DFT results

[r2SCAN+rVV10] Ag3TeSe2 (space group C2/m): CIELAB lightness L* = 61, colour parameter a* = 2, b* value = -3, CIELAB chroma C* = 4
[r2SCAN+rVV10] Na3Tb2SbTe6 (space group C2/m): average electron effective mass = 1.00 m_e
[r2SCAN+rVV10] C7H14Cl2O3 (space group Pmn2_1): c-axis hole effective mass = 0.70 m_e
[r2SCAN+rVV10] Rb3Nd2TbS6 (space group C2/m): average electron effective mass = 0.56 m_e
[r2SCAN+rVV10 shifted to the HSE06 gap] AuS2O6F2 (space group P-1): refractive index in the long-wavelength limit = 1.70, electronic part of the relative permittivity (ε_el) = 2.88, optical constant n at 589 nm = 1.77, long-wavelength Δn = 0.236, birefringence at 589 nm = 0.369, optical absorption edge at 1 μm⁻¹ (direct transitions only) = 2.66 eV
[DFT-r2SCAN] La4Ir3Ge (space group Pmm2): heat of formation = -0.80 eV/atom
[r2SCAN+rVV10] C4H16Cl4CuN2O2 (space group C2/c): d_NN(H–O) = 0.97 Å, d_NN(N–H) = 1.03 Å, d_NN(H–C) = 1.09 Å, d_NN(Cu–Cl) = 2.24 Å, d_NN(H–Cl) = 2.24 Å
[DFT-r2SCAN] SrCu2Ga3 (space group P6/mmm): partial DOS of Sr 4d states at E_F per eV and Sr atom = 0.31, partial DOS of Cu 3d states at E_F per eV and Cu atom = 0.087, partial DOS of Ga 4s states at E_F per eV and Ga atom = 0.051, partial DOS of Ga 4p states at E_F per eV and Ga atom = 0.27
[r2SCAN+rVV10] Tl3BrCl2 (space group Immm): per-atom electron population of the occupied Tl(6s) states = 1.9, VBM-referenced center of mass of the occupied Tl 6s partial DOS = -3.78 eV, per-atom electron population of the occupied Tl(6p) states = 0.8, per-atom electron population of the occupied Br(4p) states = 5.3, VBM-referenced center of mass of the occupied Br 4p partial DOS = -2.03 eV, per-atom electron population of the occupied Cl(3p) states = 5.4
[DFT-r2SCAN] CaMg5 (space group F-43m): unscreened free-electron (Drude) plasma energy = 4.88 eV, lowest plasmon energy = 10.34 eV, Q_LSP (−ε′/ε″) at 633 nm = 2.7, solar absorptance α_s (opaque) = 14 %, visible transmittance T_vis at a film thickness of 10 nm = 33 %, mean interband ε″ (800–2500 nm) = 62
[DFT-r2SCAN] Pd7InSn2 (space group I4/mmm): N(E_F) with SOC = 0.35 per eV per atom
[r2SCAN shifted to the HSE06 gap] BaLaMnH6 (space group F-43m): direct absorption coefficient at 589 nm = 4.1 per μm, ideal solar conversion efficiency of a 0.5 micron thick PV cell without phonon-assisted absorption = 16.9 %
[DFT-r2SCAN] RbCaInF6 (space group Imma): d_NN(In–F) = 2.06 Å, d_NN(Ca–F) = 2.20 Å, d_NN(Rb–F) = 2.74 Å
[DFT-r2SCAN] Ba2ZnGa4Ge3 (space group P-4m2): ρλ along the worst axis = 198 ×10⁻¹⁶ Ω m²
[DFT-r2SCAN] YCuC (space group C2/m): EFG V_zz (Y) = -4.97 ×10²¹ V/m², EFG asymmetry (Y) = 0.49, EFG V_zz (Cu) = 1.55 ×10²¹ V/m², EFG asymmetry (Cu) = 0.55, magnitude of C_Q(Cu) = 8.26 MHz, highest pure quadrupole resonance frequency of copper = 4.34 MHz
[DFT-r2SCAN] Ba6SrIr (space group C2/c): 44 component of the elastic stiffness tensor in Voigt notation = 5.7 GPa, 55 component of the elastic stiffness tensor in Voigt notation = 5.9 GPa, 66 component of the elastic stiffness tensor in Voigt notation = 4.4 GPa, 15 component of the elastic stiffness tensor in Voigt notation = -2.9 GPa, 25 component of the elastic stiffness tensor in Voigt notation = 1.3 GPa, 35 component of the elastic stiffness tensor in Voigt notation = 1.9 GPa
[r2SCAN+rVV10] C12H7Cl4NO2S (space group P-1): average QTAIM charge of C = 0.06 e, average QTAIM charge of H = 0.17 e, average QTAIM charge of O = -1.38 e, average QTAIM charge of N = -1.50 e, average QTAIM charge of S = 3.22 e, average QTAIM charge of Cl = -0.23 e
[DFT-r2SCAN] CaY3Ru (space group P21/m): magnitude of C_Q(Ru) = 63.6 MHz, highest pure quadrupole resonance frequency of ruthenium = 18.8 MHz
[DFT-r2SCAN] CrRhPdPt (space group P4mm): slope of ln(magnetic moment) vs. ln(volume) = 1.33, bulk modulus under hydrostatic loading = 210 GPa
[r2SCAN+U] Rb2NaMoF6 (space group Fm-3m): average spin moment per Mo atom including induced moments = 3 μ_B
[r2SCAN+rVV10] LaSb2 (space group Cmce): mean interband ε″ (800–2500 nm) = 19
[DFT-r2SCAN] Y5RuAu2 (space group Pbam), 99Ru Mössbauer spectrum: isomer shift (IS) at the Ru site relative to Ru metal = 0.29 mm/s, Mössbauer quadrupole coupling of ruthenium = -1.11 mm/s, EFG V_zz (Ru) = -14.3 ×10²¹ V/m², EFG asymmetry (Ru) = 0.87
[DFT-r2SCAN] NiIrZn2 (space group P4/mmm): ρλ along the worst axis = 15.3 ×10⁻¹⁶ Ω m²
[DFT-r2SCAN] NiPtGa (space group P6_3/mmc): ρλ along the worst axis = 31.1 ×10⁻¹⁶ Ω m²